DFT (PBEsol) run on Nb2CSb [R-3m], (11-20) surface, 8.2 Å film finished: surface energy = 2.14 J/m²
WC run on Ti3Rh4Au(10-10) [R-3m], 5.0 Å thick film (remark: doubtful: it includes the strain energy of another functional's geometry) finished: surface energy = 2.24 J/m²
r2SCAN+D3(BJ) run on SrAgBiSe3(010) [P21/m], 4.2 Å thick film finished: surface energy = 0.55 J/m²
DFT (r2SCAN) run on FeNi6(10-11) [R-3], 12.3 Å thick film finished: surface energy = 2.62 J/m²
vdW-DF3-opt1 run on Sn3AsTe2(001) [C2/m], 19.7 Å thick film (remark: doubtful: it includes the strain energy of another functional's geometry) finished: surface energy = 0.37 J/m²
PET-OMat-S (machine-learned potential) run on Pd8SbTe2 [C2/m], (100) surface, 14.2 Å film finished: surface energy = 0.45 J/m²
DFT (LDA) run on Zr2Sn [P63/mmc], (11-20) surface, 10.0 Å film (remark: doubtful: it includes the strain energy of another functional's geometry) finished: surface energy = 1.60 J/m²
SevenNet-l3i5 (machine-learned potential) run on BaCu(11-20) [R-3m], 4.4 Å thick film finished: surface energy = 0.36 J/m²